Simulation summary

Si0.5Ge0.5(100), with OH on each dimer's Si and H on its Ge, on alternate sides of the row, Al atom (bonded to 3 Cl, and to O of the surface) of intact adsorbed AlCl3, coverage 0.82 per nm² by r2SCAN+rVV10 (remark: one random arrangement of the alloy) => minimum bond distance r_min(Al–Cl) 2.09 Å, length of the longest aluminum–chlorine bond 2.13 Å, length of the Al-O bond to the substrate 1.85 Å, Δz above the uppermost heavy atom of the adsorbate-free surface 1.4 Å